Simulation summary

α-LiAlO2 (R-3m), +2.4% biaxial strain in the (0001) plane; DFT-PBEsol; ε(0): 13
Sr₃Ni₂O₅ (strontium nickel oxide) (Immm), (100) biaxial strain, ε = -1.2%; PET-OMat-S (machine-learned potential); elastic strain energy: 2.866 meV per atom; average of the two in-plane principal stresses (tension taken as positive): -2.731 GPa
ordered K₀.₅Li₀.₅NbO₃ (R32); SevenNet-l3i5 (machine-learned potential); heat of formation: -2.4 eV/atom
RhMnS4 (P21/c); DFT (LDA); theoretical E_gap: 0.0 eV
NaBa₃BiO₆ (sodium barium bismuth oxide) (R-3c), uniaxial strain ε = -2% along [1-100]; MACE-MPA-0 (machine-learned potential); volume: 18 Å3/atom
KAgO (I4/mmm), +4.5% shear strain between [110] and [001]; DFT (r2SCAN); average nearest-neighbor distance ⟨d_NN⟩: 2.261 Å; shortest Ag nearest-neighbour distance: 2.052 Å; first-shell Ag bond distance (max.): 2.052 Å
NiRhCo₂ intermetallic (R-3m); MACE-MPA-0 (machine-learned potential); volume: 12 Å3/atom
ordered LiTa₀.₅Nb₀.₅Se₃ (R-3); SevenNet-l3i5 (machine-learned potential); C44: 35.59 GPa; Poisson's ratio (Voigt–Reuss–Hill average): 0.279; polycrystalline longitudinal sound velocity: 3.744 km s⁻¹; transverse elastic wave velocity in the polycrystal: 2.073 km s⁻¹; elastic-constant Debye temperature T_D: 245.6 K